Computed values

* Hf3S3Se2Te [#146]: rVV10 elastic stiffness c13 10.43 GPa, elastic stiffness c33 38.60 GPa, elastic stiffness c44 9.47 GPa, VRH Poisson's ratio 0.238
* Bi2S2Te [#166]: rVV10 elastic stiffness c13 24.40 GPa, elastic stiffness c33 42.55 GPa, elastic stiffness c44 24.19 GPa, VRH Poisson's ratio 0.268
* ZrYN2 [#166]: PBEsol elastic stiffness c13 125.9 GPa, elastic stiffness c33 414.1 GPa, elastic stiffness c44 170.1 GPa, VRH Poisson's ratio 0.210, polycrystalline longitudinal elastic wave velocity v_l 8.002 km s⁻¹, transverse acoustic velocity v_T in polycrystalline form 4.848 km s⁻¹
* HfMgAs2 [#166]: PBEsol elastic stiffness c13 60.46 GPa, elastic stiffness c33 129.3 GPa, elastic stiffness c44 47.26 GPa, VRH Poisson's ratio 0.273, polycrystalline longitudinal elastic wave velocity v_l 4.464 km s⁻¹, transverse acoustic velocity v_T in polycrystalline form 2.494 km s⁻¹
* GaSrBa2 [#123]: PBEsol elastic stiffness c13 9.51 GPa, elastic stiffness c33 20.72 GPa, elastic stiffness c44 11.65 GPa, VRH Poisson's ratio 0.213, polycrystalline longitudinal elastic wave velocity v_l 2.717 km s⁻¹, transverse acoustic velocity v_T in polycrystalline form 1.641 km s⁻¹
* Ni4CoFe2 [#139]: PBEsol elastic stiffness c13 171.2 GPa, elastic stiffness c33 301.1 GPa, elastic stiffness c44 137.6 GPa, VRH Poisson's ratio 0.300, polycrystalline longitudinal elastic wave velocity v_l 6.087 km s⁻¹, transverse acoustic velocity v_T in polycrystalline form 3.255 km s⁻¹
* AlZnZr2 [#139]: PBEsol elastic stiffness c13 92.74 GPa, elastic stiffness c33 152.7 GPa, elastic stiffness c44 94.95 GPa, VRH Poisson's ratio 0.320, polycrystalline longitudinal elastic wave velocity v_l 5.210 km s⁻¹, transverse acoustic velocity v_T in polycrystalline form 2.679 km s⁻¹
* Pd3Pt12Cr [#123]: PBEsol elastic stiffness c13 224.2 GPa, elastic stiffness c33 349.6 GPa, elastic stiffness c44 98.50 GPa, maximum atom-resolved spin moment 2.366 μ_B, VRH Poisson's ratio 0.360
* ordered AlAs0.5Sb0.5 [#122]: SOGGA11-X elastic stiffness c13 47.70 GPa, elastic stiffness c33 104.4 GPa, elastic stiffness c44 51.93 GPa, VRH Poisson's ratio 0.247, calculated Vickers hardness (empirical relation) 6.132 GPa
* CoPtGe [#156]: r²SCAN (remark: doubtful: it relaxed to a cell whose proportions differ from the given one's by over 8%) elastic stiffness c13 120.7 GPa, elastic stiffness c33 141.7 GPa, elastic stiffness c44 31.44 GPa, maximum atom-resolved spin moment 1.703 μ_B, VRH Poisson's ratio 0.381, polycrystalline longitudinal elastic wave velocity v_l 4.003 km s⁻¹
* Zn7S2Te5 [R3m]: PBEsol elastic stiffness c13 32.71 GPa, elastic stiffness c33 104.7 GPa, elastic stiffness c44 22.28 GPa, VRH Poisson's ratio 0.300
* K2FrH3 [#164]: PBEsol elastic stiffness c13 7.32 GPa, elastic stiffness c33 23.73 GPa, elastic stiffness c44 11.16 GPa, VRH Poisson's ratio 0.203, polycrystalline longitudinal elastic wave velocity v_l 2.761 km s⁻¹, transverse acoustic velocity v_T in polycrystalline form 1.685 km s⁻¹
* NbV4Fe5 [P4/mmm]: PBEsol elastic stiffness c13 199.3 GPa, elastic stiffness c33 342.5 GPa, elastic stiffness c44 85.22 GPa, maximum atom-resolved spin moment 0.952 μ_B, VRH Poisson's ratio 0.348, polycrystalline longitudinal elastic wave velocity v_l 6.609 km s⁻¹
* AgZn2BO4 [I-42m]: PBEsol elastic stiffness c13 139.6 GPa, elastic stiffness c33 164.8 GPa, elastic stiffness c44 54.34 GPa, VRH Poisson's ratio 0.373, polycrystalline longitudinal elastic wave velocity v_l 5.963 km s⁻¹, transverse acoustic velocity v_T in polycrystalline form 2.686 km s⁻¹
* SiBiTe3 [#162]: rVV10 elastic stiffness c13 13.74 GPa, elastic stiffness c33 29.23 GPa, elastic stiffness c44 9.57 GPa, VRH Poisson's ratio 0.290
* SrBeAsH [P3m1]: PBEsol elastic stiffness c13 28.60 GPa, elastic stiffness c33 96.74 GPa, elastic stiffness c44 54.93 GPa, VRH Poisson's ratio 0.176, polycrystalline longitudinal elastic wave velocity v_l 5.409 km s⁻¹, transverse acoustic velocity v_T in polycrystalline form 3.393 km s⁻¹
* Co3Ga2 [P4/mmm]: r²SCAN (remark: doubtful) elastic stiffness c13 143.4 GPa, elastic stiffness c33 275.7 GPa, elastic stiffness c44 119.9 GPa, maximum atom-resolved spin moment 2.183 μ_B, VRH Poisson's ratio 0.293, polycrystalline longitudinal elastic wave velocity v_l 5.714 km s⁻¹
* Co8Ga [I4/mmm]: PBEsol elastic stiffness c13 186.4 GPa, elastic stiffness c33 301.4 GPa, elastic stiffness c44 153.7 GPa, maximum atom-resolved spin moment 1.514 μ_B, VRH Poisson's ratio 0.304, polycrystalline longitudinal elastic wave velocity v_l 6.194 km s⁻¹
* Al5Pd4Mn [#123]: PBEsol elastic stiffness c13 141.7 GPa, elastic stiffness c33 220.3 GPa, elastic stiffness c44 95.46 GPa, maximum atom-resolved spin moment 1.240 μ_B, VRH Poisson's ratio 0.334, polycrystalline longitudinal elastic wave velocity v_l 5.839 km s⁻¹
* Cd2KCsP2 [#164]: PBEsol elastic stiffness c13 10.57 GPa, elastic stiffness c33 37.03 GPa, elastic stiffness c44 14.26 GPa, VRH Poisson's ratio 0.237, polycrystalline longitudinal elastic wave velocity v_l 3.734 km s⁻¹, transverse acoustic velocity v_T in polycrystalline form 2.193 km s⁻¹
* Sn2Cs2O3 [#166]: PBEsol elastic stiffness c13 3.73 GPa, elastic stiffness c33 32.92 GPa, elastic stiffness c44 10.13 GPa, VRH Poisson's ratio 0.204
* Y3Fe4B4C3 [I4/mmm]: PBEsol elastic stiffness c13 95.27 GPa, elastic stiffness c33 333.7 GPa, elastic stiffness c44 73.51 GPa, maximum atom-resolved spin moment 1.680 μ_B, VRH Poisson's ratio 0.286
* Cs5AgBr4 [I4/mmm]: PBEsol elastic stiffness c13 3.22 GPa, elastic stiffness c33 26.85 GPa, elastic stiffness c44 2.72 GPa, VRH Poisson's ratio 0.301, polycrystalline longitudinal elastic wave velocity v_l 2.165 km s⁻¹, transverse acoustic velocity v_T in polycrystalline form 1.155 km s⁻¹
* Al4InAs4Sb [#160]: PBEsol elastic stiffness c13 34.70 GPa, elastic stiffness c33 124.5 GPa, elastic stiffness c44 29.63 GPa, VRH Poisson's ratio 0.275, calculated Vickers hardness (empirical relation) 5.105 GPa, polycrystalline longitudinal elastic wave velocity v_l 5.051 km s⁻¹
* Ru7Co3 [P-6m2]: PBEsol elastic stiffness c13 168.3 GPa, elastic stiffness c33 576.6 GPa, elastic stiffness c44 148.4 GPa, maximum atom-resolved spin moment 1.186 μ_B, VRH Poisson's ratio 0.265
* FeMnBaP2 [#119]: PBEsol elastic stiffness c13 75.18 GPa, elastic stiffness c33 99.90 GPa, elastic stiffness c44 58.69 GPa, maximum atom-resolved spin moment 0.823 μ_B, VRH Poisson's ratio 0.280, polycrystalline longitudinal elastic wave velocity v_l 5.140 km s⁻¹
* NiSc2La [#123]: PBEsol elastic stiffness c13 38.82 GPa, elastic stiffness c33 80.00 GPa, elastic stiffness c44 33.79 GPa, VRH Poisson's ratio 0.284, polycrystalline longitudinal elastic wave velocity v_l 4.271 km s⁻¹, transverse acoustic velocity v_T in polycrystalline form 2.346 km s⁻¹
* NiAgCu4 [P-3m1]: PBEsol elastic stiffness c13 102.6 GPa, elastic stiffness c33 272.2 GPa, elastic stiffness c44 45.34 GPa, maximum atom-resolved spin moment 0.225 μ_B, VRH Poisson's ratio 0.343, polycrystalline longitudinal elastic wave velocity v_l 5.012 km s⁻¹
* CuRh [#141]: PBEsol elastic stiffness c13 188.0 GPa, elastic stiffness c33 320.7 GPa, elastic stiffness c44 116.7 GPa, VRH Poisson's ratio 0.339, polycrystalline longitudinal elastic wave velocity v_l 5.515 km s⁻¹, transverse acoustic velocity v_T in polycrystalline form 2.720 km s⁻¹
* AuMn2C [#166]: PBEsol elastic stiffness c13 131.9 GPa, elastic stiffness c33 303.7 GPa, elastic stiffness c44 72.22 GPa, maximum atom-resolved spin moment 2.221 μ_B, VRH Poisson's ratio 0.327
* GaInSeTe [#156]: rVV10 (remark: doubtful: it relaxed to a cell whose proportions differ from the given one's by over 8%) elastic stiffness c13 18.08 GPa, elastic stiffness c33 33.29 GPa, elastic stiffness c44 12.72 GPa, VRH Poisson's ratio 0.281
* Al3Ga2As3Sb2 [#119]: PBEsol elastic stiffness c13 46.19 GPa, elastic stiffness c33 94.79 GPa, elastic stiffness c44 43.15 GPa, VRH Poisson's ratio 0.265, calculated Vickers hardness (empirical relation) 5.238 GPa, polycrystalline longitudinal elastic wave velocity v_l 4.897 km s⁻¹